{"compound": "a-SiO2 (4.1 OH/nm²)", "system": "gain peak (mostly the O-C stretch of CH3 bonded to O; the higher in wavenumber of 2 such) in the infrared difference spectrum (after less before, reacting groups only, field normal to the surface, 20 cm-1 line width) of the step O-H* + O-Hf(OMe)3* → (O)2Hf(OMe)2* + MeOH (earlier: Hf(OMe)4 monomer binds at O-H and loses OMe as MeOH), 1.5 nm² cell", "method": "r²SCAN+rVV10", "remark": "such values missed their lab check in r2SCAN+rVV10; one small patch, and a learned potential made the glass; the product may have lower forms", "harm. freq. [cm-1]": 1128}